Simulation summary

Calculations on CaInSn in P63/mmc, no. 194 with PBEsol yield a bulk modulus of 41 GPa.

Calculations on ordered Sn0.5Si3.5N5 in P21/m, no. 11 with r2SCAN yield a bulk modulus of 127 GPa.